Simulation summary

amorphous InGaZnO4 quenched at 270 K/ps, In atom (bonded to 5 O; 2.67 Å from the defect) at an O vacancy holding one H (charge +1; as H on metal; the missing O was bonded to 2 In and 1 Ga; nearest metals Ga at 1.5 Å, In at 2.2 Å, In at 2.7 Å, Ga at 3.5 Å and Ga at 3.6 Å) / LAK on r2SCAN geometries (remark: such values missed their lab check, which had only other elements; a learned potential made the glass) / ¹¹⁵In C_Q: 170 MHz